Computed values

PET-OMat-S (machine-learned potential) run on Al4NiCuRu2 (P4mm) finished: compression modulus = 160 GPa
DFT (LDA) run on Pt7Co (Fm-3m) (remark: doubtful) finished: D(E) averaged from about 0.2 eV below to about 0.2 eV above EF = 1.439 states/eV per atom
DFT-r2SCAN run on Ba3Ga4Ge2 (C2/m) finished: crystallographic density Dx = 5.488 g/cm³, mean NN distance = 2.845 Å, lattice parameter a = 12.72 Å, unit-cell edge length b = 4.372 Å, c lattice constant = 9.107 Å, interaxial angle β in the conventional cell = 92.12 deg
DD-r2SCANH run on CCl3F3Si (C2/m) finished: calculated minimum direct band gap = 10.58 eV
DFT (LDA) run on SnIn7Au4Rh2 (Pm) finished: D(E) averaged from about 0.4 eV below to about 0.4 eV above EF = 0.390 states/eV per atom
DFT-PBEsol run on GeSiC (Ima2), at 1.5 GPa finished: atomic volume = 13.3 Å³/atom
DFT (LDA) run on CaK2Cl4 (I4/mmm) finished: minimum optical phonon frequency ω_min at the Γ point (imaginary modes negative) = -51.00 1/cm
rev-vdW-DF2 run on Y3PSb2 (P-3m1), -0.75% biaxial strain in the (0001) plane finished: D(E) averaged from about 0.2 eV below to about 0.2 eV above EF = 0.176 states/eV per atom
HSE06+D3(BJ) run on C6F6 (P21/c) finished: calculated minimum direct band gap = 4.779 eV, hole eff. mass (directional harmonic avg.) = 3.619 m_e
DFT-PBEsol run on VNbLi2Te4 (P-6m2) finished: hole eff. mass (directional harmonic avg.) = 1.244 m_e, G_VRH = 35.96 GPa, modulus of elasticity (Hill average) = 88.50 GPa, second-order elastic constant C11 = 113.9 GPa, second-order elastic constant C12 = 30.07 GPa
MS1 run on Al5AgTi4 (P4/mmm) (remark: doubtful: it includes the strain energy of another functional's geometry) finished: E_form = -0.39 eV/atom
r2SCAN+D3(BJ)-ATM run on GeH3Cl (Cmc21), at 1 GPa finished: electron effective mass m* = 0.53 m_e
MACE-MPA-0 (machine-learned potential) run on NiErO2 (R-3m) (remark: not the ground state) finished: atomic volume = 15.9 Å³/atom
DFT-HSE06 run on Ge2Bi2Te5 (Cm), +1.6% biaxial strain in the (100) plane finished: atomic volume = 33.8 Å³/atom
MACE-MPA-0 (machine-learned potential) run on LuZr8 (P6/mmm) (remark: without LO-TO splitting) finished: highest optical phonon frequency at Γ = 141 1/cm
DFT-HSE06 run on CuPtBa2 (P2_1/m) finished: atomic volume = 31.7 Å³/atom